With LAK on r2SCAN geometries, we obtain for a Ga atom (neighbours O at 1.80, 1.82 and 1.83 Å; nearest metal Ga at 3.06 Å; 1.78 Å from the defect) at an O vacancy (charge +1; the missing O was bonded to 3 Ga; nearest metals Ga at 1.8 Å, Ga at 2.0 Å, Ga at 2.1 Å, Zn at 3.3 Å and Zn at 3.6 Å) in amorphous Ga-Zn oxide (Ga:Zn = 1:1) (remark: not checked against measurements; a learned potential made the glass; the isotropic part lacks core polarization; this form is never the stable one in HSE06) an isotropic ⁶⁹Ga hyperfine interaction A_iso of 183 MHz, a ⁶⁹Ga principal hyperfine coupling (smallest in magnitude) of 157 MHz, a principal ⁶⁹Ga hyperfine coupling constant of intermediate magnitude of 159 MHz and a largest-magnitude ⁶⁹Ga A-tensor principal component of 235 MHz. Calculations on a Ga atom (neighbours O at 1.84, 1.86, 1.86, 1.94 and 2.10 Å; nearest metal Ga at 2.87 Å; 4.7 Å from the defect) at an O vacancy holding one H (charge 0; as H on metal; the missing O was bonded to 3 Ga; nearest metals Ga at 1.4 Å, Ga at 1.8 Å, Ga at 2.6 Å, Ga at 3.4 Å and Ga at 3.5 Å) in amorphous Ga2O3 with r2SCAN meta-GGA (remark: not checked against measurements; a learned potential made the glass; this method's Ga and In couplings were 30 to 70% too small in two measured radicals; the isotropic part lacks core polarization; this form is never the stable one in HSE06) yield an isotropic ⁶⁹Ga hyperfine interaction A_iso of 63.4 MHz, a ⁶⁹Ga principal hyperfine coupling (smallest in magnitude) of 60.5 MHz, a principal ⁶⁹Ga hyperfine coupling constant of intermediate magnitude of 60.6 MHz and a largest-magnitude ⁶⁹Ga A-tensor principal component of 69.0 MHz. With LAK on r2SCAN geometries, we obtain for a Ga atom (neighbours O at 1.81, 1.84 and 1.85 Å; H at 1.82 Å; nearest metal Zn at 3.17 Å; 1.82 Å from the defect) with the most spin in its sphere at an O vacancy holding two H (charge +1; as H2; the missing O was bonded to 2 In, 1 Ga and 1 Zn; nearest metals Zn at 2.2 Å, Ga at 2.3 Å, In at 2.6 Å, In at 2.6 Å and Ga at 3.2 Å) in amorphous InGaZnO4 of low density (4.75 g/cm³) (remark: not checked against measurements; a learned potential made the glass; the isotropic part lacks core polarization; this form is never the stable one in HSE06) an isotropic ⁶⁹Ga hyperfine interaction A_iso of 1507 MHz, a ⁶⁹Ga principal hyperfine coupling (smallest in magnitude) of 1433 MHz, a principal ⁶⁹Ga hyperfine coupling constant of intermediate magnitude of 1436 MHz and a largest-magnitude ⁶⁹Ga A-tensor principal component of 1653 MHz. With HSE06 on r2SCAN geometries, we obtain for a Ga atom (neighbours O at 1.79, 1.83 and 1.88 Å; nearest metal Ga at 2.85 Å; 1.74 Å from the defect) at an O vacancy (charge +1; the missing O was bonded to 2 Ga; nearest metals Ga at 1.7 Å, Ga at 1.9 Å, Ga at 2.6 Å, In at 3.3 Å and In at 3.6 Å) in amorphous InGaO_x (In/Ga = 1/2) (remark: not checked against measurements; a learned potential made the glass; this method's Ga and In couplings were 30 to 70% too small in two measured radicals; the isotropic part lacks core polarization; this form is never the stable one in HSE06) an isotropic ⁶⁹Ga hyperfine interaction A_iso of 673 MHz, a ⁶⁹Ga principal hyperfine coupling (smallest in magnitude) of 616 MHz, a principal ⁶⁹Ga hyperfine coupling constant of intermediate magnitude of 622 MHz and a largest-magnitude ⁶⁹Ga A-tensor principal component of 780 MHz. Calculations on a Ga atom (neighbours O at 1.82, 1.90 and 1.93 Å; H at 2.03 Å; nearest metal Ga at 2.87 Å; 1.67 Å from the defect) at an O vacancy holding one H (charge 0; as H on metal; the missing O was bonded to 3 Ga; nearest metals Ga at 1.3 Å, Ga at 1.7 Å, Ga at 2.8 Å, Ga at 3.3 Å and Ga at 3.5 Å) in amorphous GaZnO_x (Ga/Zn = 5/1) with HSE06 on r2SCAN geometries (remark: not checked against measurements; a learned potential made the glass; this method's Ga and In couplings were 30 to 70% too small in two measured radicals; the isotropic part lacks core polarization; this form is never the stable one in HSE06) yield an isotropic ⁶⁹Ga hyperfine interaction A_iso of 612 MHz, a ⁶⁹Ga principal hyperfine coupling (smallest in magnitude) of 577 MHz, a principal ⁶⁹Ga hyperfine coupling constant of intermediate magnitude of 582 MHz and a largest-magnitude ⁶⁹Ga A-tensor principal component of 678 MHz. Calculations on a Ga atom (neighbours O at 1.83 and 1.85 Å; H at 1.58 Å; nearest metal In at 3.11 Å; 1.58 Å from the defect) at an O vacancy holding one H (charge 0; as H on metal; the missing O was bonded to 3 Ga; nearest metals Ga at 1.8 Å, Ga at 2.1 Å, Ga at 2.3 Å, Ga at 3.2 Å and Ga at 3.3 Å) in amorphous InGaO_x (In/Ga = 1/5) with r2SCAN meta-GGA (remark: not checked against measurements; a learned potential made the glass; it may ionize in a larger cell; this method's Ga and In couplings were 30 to 70% too small in two measured radicals; the isotropic part lacks core polarization; this form is never the stable one in HSE06) yield an isotropic ⁶⁹Ga hyperfine interaction A_iso of 721 MHz, a ⁶⁹Ga principal hyperfine coupling (smallest in magnitude) of 671 MHz, a principal ⁶⁹Ga hyperfine coupling constant of intermediate magnitude of 672 MHz and a largest-magnitude ⁶⁹Ga A-tensor principal component of 819 MHz. With HSE06 on r2SCAN geometries, we obtain for a Ga atom (neighbours O at 1.85, 1.89 and 1.92 Å; nearest metal Ga at 2.85 Å; 1.82 Å from the defect) with the most spin in its sphere at an O vacancy holding one H (charge 0; as H on metal; the missing O was bonded to 2 Ga and 1 Zn; nearest metals Ga at 1.7 Å, Ga at 1.8 Å, Zn at 2.0 Å, Ga at 3.5 Å and Zn at 3.6 Å) in amorphous InGaZnO_x (In/Ga/Zn molar ratio 1/3/2) (remark: not checked against measurements; a learned potential made the glass; this method's Ga and In couplings were 30 to 70% too small in two measured radicals; the isotropic part lacks core polarization; this form is never the stable one in HSE06) an isotropic ⁶⁹Ga hyperfine interaction A_iso of 2934 MHz, a ⁶⁹Ga principal hyperfine coupling (smallest in magnitude) of 2849 MHz, a principal ⁶⁹Ga hyperfine coupling constant of intermediate magnitude of 2850 MHz and a largest-magnitude ⁶⁹Ga A-tensor principal component of 3101 MHz. Calculations on the metal with the most spin at an O vacancy (charge +1) in amorphous In-Ga-Zn oxide (In:Ga:Zn = 1:2:1) with r2SCAN meta-GGA (remark: not checked against measurements; a learned potential made the glass; this method's Ga and In couplings were 30 to 70% too small in two measured radicals; the isotropic part lacks core polarization; such forms are almost never the stable ones; some sites aren't minima in HSE06) yield an isotropic ⁶⁹Ga hyperfine coupling (mean over 24 sites where that is Ga) of 2054 MHz, an isotropic ⁶⁹Ga hyperfine coupling (lowest of 24 sites where that is Ga) of 740 MHz, an isotropic ⁶⁹Ga hyperfine coupling (highest of 24 sites where that is Ga) of 3813 MHz and a scatter (1σ) of the isotropic ⁶⁹Ga hyperfine coupling (over 24 sites where that is Ga) of 962 MHz.